Computed values

Formula; Symmetry; Case; Method; Remark; Result
TiW; Pmmn; (001) surface, ending in Ti over Ti; r2SCAN; -; work function φ 4.34 eV
InGaZnO4; P2/m; (V_Zn + Mg_Zn) complex, alloy with ordered site occupancy; HSE06; -; Eb for Mg_Zn[0] + V_Zn[-2] → (Mg_Zn-V_Zn)[-2] (isolated defects minus complex) 0.05 eV
rhombohedral LaAlO3; -; (Mg_Al + F_O) complex; HSE06; -; Eb for neutral pair from neutral constituents (isolated defects minus complex) 5.46 eV
Al4SnSe7; Pc; Se_Sn defect; DD-RSH-CAM; further charges may be stable; "trap level Et − Ev (-2/-4) 2.87 eV; trap depth Ec − Et (-2/-4) 0.78 eV"
GaV3O8; Cm; (010) surface, outermost layer GaV3O8, subsurface GaV3O8; r²SCAN+U; -; direction-averaged surface stress (tensile positive) 1.7 N/m
LaSb3Te6; P21/m; Te vacancy, site 2e at 0.13 0.25 0.48; r²SCAN+rVV10 with HSE06 band edges; further charges may be stable; "trap level Et − Ev (+2/0) 0.28 eV; trap depth Ec − Et (+2/0) 0.55 eV"
HfZrO4; Pc; Al on Hf's site next to Al on Hf's site, an ordered alloy; HSE06; the host may rearrange around Al_Hf–Al_Hf(0); "metastable acceptor ionization energy (0/-1) 2.03 eV; metastable trap depth Ec − Et (0/-1) 3.56 eV"
Ti7TaN8; Fm-3m; (111) surface, ending in half a plane of Ti over 4 N; r2SCAN; -; "mean specific surface energy 3.09 J/m²; average tensile surface stress (τ11 + τ22)/2 -0.4 N/m"
monoclinic Ga2O3; -; (V_O + C_O) complex; PBE0; -; "Eb for C_O[0] + V_O[+2] → (C_O-V_O)[+2] (isolated defects minus complex) 0.56 eV; Eb for C_O[0] + V_O[0] → (C_O-V_O)[0] (isolated defects minus complex) 0.48 eV; Eb for C_O[-2] + V_O[0] → (C_O-V_O)[-2] (isolated defects minus complex) 0.68 eV"
B-Nb2O5; -; V_O defect, at (0.11, 0.45, 0.97), Wyckoff 8f, defect E_form minimized over allowed chemical potentials; r²SCAN with HSE06 band edges; further charges may be stable; defect formation energy at mid-gap -1.07 eV
Mg3P2; Ia-3; (110) surface, outermost layer Mg3P, subsurface 2 P, from the bulk band edges; HSE06; -; CBM depth below vacuum 3.20 eV
GeNTe; C2/m; (001) surface, outermost layer Te, subsurface Ge, from the bulk band edges; r²SCAN+rVV10; -; CBM depth below vacuum 3.68 eV
quartz-type GeO2; -; (V_O + F_O) complex; HSE06; F_O–v_O(+3) may not be converged; Eb for Fermi level at the host's own trapped hole's level (isolated defects minus complex) -0.45 eV
ThFe5; P6/mmm; (10-11) surface, ending in half a plane of Fe over Fe and ThFe2; r2SCAN; -; work function φ 3.87 eV
Hf0.5Mn0.5B2; P6/mmm; chemically disordered alloy; r2SCAN; -; "alloy mixing energy E_mix 96.2 meV per atom; symmetric Margules parameter W 1.155 eV per shared site; crystal density 8.34 g/cc; relative excess volume V^E/V_Vegard 3.8 %"
triclinic CaGe2O5; -; (010) surface, outermost layer O, subsurface CaGeO; r2SCAN; -; E_surf 1.59 J/m²